orthorhombic W2CrOsO12 (Imm2) by DFT (PBE) => density of states within about 0.4 eV of the Fermi level 0.279 states/eV per atom
rhombohedral CoIrNi2Si8 (R-3m), +1% uniaxial strain parallel to [0001] by DFT (PBEsol) => density of states within about 0.4 eV of the Fermi level 0.210 states/eV per atom, energy relative to the unstrained cell 1.038 meV/atom, uniaxial stress, positive in tension 2.349 GPa
VTaNbC3 (P3m1) by WC => density of states within about 0.4 eV of the Fermi level 0.443 states/eV per atom
orthorhombic TiVSi2 (Pmm2), +1.2% (010) biaxial strain by DFT (PBE) => density of states within about 0.4 eV of the Fermi level 0.711 states/eV per atom, energy relative to the unstrained cell 1.709 meV/atom, mean in-plane stress, positive in tension 1.821 GPa
orthorhombic VPt2Si3 (Pmc2_1), +1% (001) biaxial strain by DFT-LDA => density of states within about 0.4 eV of the Fermi level 0.334 states/eV per atom, energy relative to the unstrained cell 3.035 meV/atom, mean in-plane stress, positive in tension 3.545 GPa
trigonal VSSe (P3m1), -2% (0001) biaxial strain by PBE+D3(BJ) => density of states within about 0.4 eV of the Fermi level 0.557 states/eV per atom, spin polarisation near the Fermi level -11.42 %, largest spin moment on one atom 0.708 μB, energy relative to the unstrained cell 9.034 meV/atom, mean in-plane stress, positive in tension -4.088 GPa
trigonal HfSTe (P3m1) by DFT (PBE) => density of states within about 0.4 eV of the Fermi level 0.219 states/eV per atom
Cu4GaNbO8 (I-4m2) by DFT (PBEsol) => density of states within about 0.4 eV of the Fermi level 0.260 states/eV per atom, spin polarisation near the Fermi level -16.55 %, largest spin moment on one atom 0.563 μB
Ni8GeSi3 (Imm2), at 8 GPa by rev-vdW-DF2 => density of states within about 0.4 eV of the Fermi level 0.487 states/eV per atom
MnPO4 (Cmcm), +2% biaxial strain in the (001) plane by DFT (PBE) => density of states within about 0.4 eV of the Fermi level 0.138 states/eV per atom, spin polarisation near the Fermi level 99.92 %, largest spin moment on one atom 3.682 μB, energy relative to the unstrained cell 5.807 meV/atom, mean in-plane stress, positive in tension 4.422 GPa
Y5Sb3 (P63/mcm), +2% uniaxial strain along [1-100] by DFT-LDA => density of states within about 0.4 eV of the Fermi level 0.775 states/eV per atom
monoclinic Ta2MoC3 (C2/m), +0.75% uniaxial strain parallel to [001] by r2SCAN meta-GGA => density of states within about 0.4 eV of the Fermi level 0.386 states/eV per atom, energy relative to the unstrained cell 0.858 meV/atom, uniaxial stress, positive in tension 3.497 GPa